Computed values

1. monoclinic CaMoO₃ in P2₁/c, No. 14: r²SCAN Neel temperature 323 K, mean field temperature 399 K, Curie Weiss temperature -183 K, magnon bandwidth 164 meV, fastest magnon speed 46 km/s
2. rhombohedral Au₉BaIn₂ in R3̄m, No. 166: r²SCAN field gradient Vzz (Ba) 7.25 ×10²¹ V/m², field gradient's asymmetry (Ba) 0.00, quadrupole coupling size (Ba) 41.4 MHz, highest NQR line (Ba) 20.7 MHz, field gradient Vzz (In) -3.03 ×10²¹ V/m², field gradient's asymmetry (In) 0.00
3. orthorhombic CTa₂ in Pbcn, No. 60: r²SCAN mean interband ε2 from 800 to 2500 nm 37
4. monoclinic AuBiMgTe₃ in P2₁/m, No. 11: r2SCAN+rVV10 electrons per atom (filled shells, Bi 6s) 2.0, band centre from the Fermi level (filled shells, Bi 6s) -11.67 eV, electrons per atom (filled shells, Bi 6p) 2.6, electrons per atom (filled shells, Au 5d) 9.7, band centre from the Fermi level (filled shells, Au 5d) -4.75 eV, electrons per atom (filled shells, Te 5s) 1.9
5. orthorhombic Cu₂Sn₇Sr₃ in Cmmm, No. 65: r²SCAN permittivity at 633 nm (ε1) -7.7, permittivity at 633 nm (ε2) 18
6. MoCo2Zn in P4/mmm: r²SCAN net magnetic moment 0.00 μB per atom
7. ScZnGaSi in Pmmm: r²SCAN elastic constant (C11) 188 GPa, elastic constant (C12) 58.3 GPa, elastic constant (C13) 50.6 GPa, elastic constant (C22) 158 GPa, elastic constant (C23) 61.3 GPa, elastic constant (C33) 137 GPa
8. BaCu6Si2 in P4/mmm: r²SCAN mean Bader basin volume (Ba) 26.6 Å³, mean Bader basin volume (Cu) 13.4 Å³, mean Bader basin volume (Si) 21.4 Å³